crystal	space group	method	calculated direct band gap [eV]	calculated band gap with SOC [eV]
Cs2GeBr5F	I4mm	HSE06	2.31	2.27